At the B3LYP-D4/C-PCM level, the third transition state in the aqueous cleavage of the Ta-O bond of TaO(OH)2-OTaO(OH)2 (a cluster model of Ta2O5) by oxalic acid (3 further explicit waters, etchant at 1 mol/L, a path on which the metal first binds the new group; at this point: 2 H transfers) shows a r(Ta–O_leaving) of 2.006 Å and an imaginary frequency magnitude of 688 cm⁻¹.
At the ωB97X-D3(BJ) level, the gas-phase protolysis Ta(N(CH3)2)5 + CH3OH → Ta(N(CH3)2)4(CH3O) + HN(CH3)2 shows a length of the newly formed Ta–O bond in the first product of 1.97 Å, a BO_Mayer(Ta–O) of the new bond in product 1 of 0.95, a net atomic charge of Ta in the first product by Hirshfeld partitioning of 0.75 e, an interatomic distance R(H-N) of the newly created bond in the second product of 1.01 Å and a Mayer bond order (MBO) of the newly formed H–N bond in the second product of 0.98.